At the HSEsol level, Ni2SeTe2(001) (space group P-1, no. 2) (14.9 Å film) shows an average DOS within approximately ±0.2 eV of the Fermi level of 0.471 states/eV per atom.